Computed values

When Ca2Cs2Cl3Br3 (Pmm2) is calculated with PET-MAD-S 1.6+D3(BJ) (machine-learned potential) (remark: without LO-TO splitting), the highest zone-center phonon frequency is 278 cm⁻¹. When Ca3Zr3Sn2C2 (P-4m2) (+1% biaxial strain in the (100) plane) is calculated with DFT (PBE), the volume is 22 Å³ per atom. When Al2AsSb (C222) (uniaxially strained by -1.5% along [100]) is calculated with DFT (PBEsol), the energy relative to the unstrained cell is 1.107 meV/atom and the uniaxial stress, positive in tension is -0.882 GPa. We ran DFT (r2SCAN) on Pb2Mg2Se3Te (P3m1) and found that its volume is 34 Å³ per atom. When tetragonal rutile SnO2 is calculated with HSE06@PBE, the calculated smallest direct gap is 3.046 eV. In the lab, it shows a band gap of 3.5 eV (approximate). When TaYO4 (P-4m2) is calculated with DFT (PBEsol), the density is 8.217 g/cm³, the mean distance to the nearest neighbour is 2.097 Å, the lattice constant a is 3.556 Å, the lattice constant c is 5.336 Å and the mean distance from the Y site to its 4 nearest neighbours is 2.172 Å. When TaYO4 (phase not stated) is measured, the density is 7.5 g/cm³ (Nb-activated phosphor). When ZnHgCdTe3 (Imm2) is calculated with Stillinger-Weber (force field), the volume is 32 Å³ per atom. When SrCo2P2 (I4/mmm) (-0.8% uniaxial strain along [001]) is calculated with DFT (PBEsol) (remark: doubtful), the uniaxial stress, positive in tension is -0.612 GPa.